α-cristobalite SiO2(101) with 4.9 single silanols per nm², reaction O-AlEt2* + H2 → O-AlHEt* + C2H6 (co-reactant's ligand exchange; following O-H* + AlEt3 → O-AlEt2* + C2H6; the grafted Al is bonded to one O and one OH of the surface), 1.63 nm² cell | RPBE//r²SCAN+rVV10 (remark: r2SCAN+rVV10 missed its lab check on barriers; includes a rearrangement after desorption) | overall kinetic barrier (largest E_later − E_earlier over all pairs of states, counting desorption) 1.43 eV
outward diffusion of B at the Cu(100) surface, 1.7 B atoms/nm², from its most stable site 2.15 to 4.3 Å deep to that up to 2.15 Å deep | r²SCAN+rVV10 on rescaled rev-vdW-DF2 geometries (remark: not checked against measurements; a whole plane shifted sideways, so it may depend on the slab's size) | overall activation barrier E_a (not ZPE-corrected) 0.66 eV
α-AlF3(01-12) with an added AlF3 monomer, ligand transfer F* + AlCl3 → Cl* + AlFCl2, which hands Cl to the added Al atom (originally bonded to 5 F), 1.92 nm² surface cell | rev-vdW-DF2//r²SCAN+rVV10 (remark: r2SCAN+rVV10 missed its lab check on barriers; a higher saddle may lie on the way; a lower path may exist; a more strongly bound state lies off this path; the barrier may be largely the molecule's release from another site) | overall barrier height with desorption, max(E_j − E_i) for state j after state i 2.17 eV
hydroxylated m-HfO2(-111) with 2.3 terminal and 2.3 bridging OH groups per nm², reaction O-H* + O-Hf(NEtMe)3* → (O)2Hf(NEtMe)2* + HNEtMe (later ligand exchange; following O-H* + Hf(NEtMe)4 → O-Hf(NEtMe)3* + HNEtMe; the grafted Hf is bonded to two O of the surface), 1.31 nm² surface cell | RPBE//r²SCAN+rVV10 (remark: r2SCAN+rVV10 missed its lab check on barriers; a higher saddle may lie on the way; the path ends above the lowest product, and the step's own rise may be far lower) | overall kinetic barrier for reaction and desorption (largest cumulative climb between any state and a later one) 0.92 eV
inward N diffusion at Ru(10-11), most weakly bound atom of a 10.6 atoms/nm² N adlayer (7 per cell), the rest remaining adsorbed, from its most stable subsurface site within 2.15 Å of the surface to its most stable site at a depth of 2.15–4.3 Å | RPBE on rescaled rev-vdW-DF2 geometries (remark: not checked against measurements) | overall activation barrier E_a (not ZPE-corrected) 1.38 eV